First-principles data

compound	method	remark	result
one sodium atom on an unsupported GaSe monolayer with one selenium vacancy on the upper side	RPBE on r²SCAN+rVV10 geometries	the same calculation in r2SCAN+rVV10 missed its lab check	binding energy (at its deepest site, against the free atom, positive if bound) 1.36 eV; energy relative to the free atom (at the transition state for passing through) 1.66 eV; energy relative to an adatom on the pristine sheet (at its deepest site) -0.86 eV; energy relative to an adatom on the pristine sheet (at the transition state for passing through) 2.17 eV
one Y atom on free-standing graphene with a six-atom hole (one ring) whose 6 rim atoms are replaced by N	r²SCAN+rVV10	this method missed its lab check	binding energy (at its deepest site, against the free atom, positive if bound) 8.85 eV; energy relative to bulk Y (at its deepest site) -4.51 eV; energy relative to an adatom on the pristine sheet (at its deepest site) -7.10 eV
one Ag atom on free-standing graphene with a divacancy whose 4 rim atoms are each terminated by one H	r²SCAN+rVV10	this method missed its lab check	binding energy (at its deepest site, against the free atom, positive if bound) 0.44 eV; energy relative to the free atom (at the transition state for passing through) 1.88 eV; energy relative to bulk Ag (at its deepest site) 2.73 eV; energy relative to bulk Ag (at the transition state for passing through) 5.05 eV; energy relative to an adatom on the pristine sheet (at its deepest site) -0.16 eV; energy relative to an adatom on the pristine sheet (at the transition state for passing through) 2.16 eV
one Li atom on free-standing graphene with a divacancy	RPBE on r²SCAN+rVV10 geometries	the same calculation in r2SCAN+rVV10 missed its lab check	binding energy (at its deepest site, against the free atom, positive if bound) 2.04 eV; energy relative to the free atom (at the transition state for passing through) -0.53 eV; energy relative to an adatom on the pristine sheet (at its deepest site) -1.01 eV; energy relative to an adatom on the pristine sheet (at the transition state for passing through) 0.50 eV